PBEsol, with the gap widened to HSE06's gives BeAl2SiN4 (space group I-42m) (carriers: electrons) an electronic dielectric constant with a scissor shift to the HSE06 band gap of 4.1 and a total (electronic + ionic) dielectric constant with the gap shifted to that of HSE06 of 8.5.

PBEsol, with the gap widened to HSE06's predicts that CdAlAsSe (space group R3m) (carriers: holes) has an electronic dielectric constant with a scissor shift to the HSE06 band gap of 7.3 and a total (electronic + ionic) dielectric constant with the gap shifted to that of HSE06 of 10.1.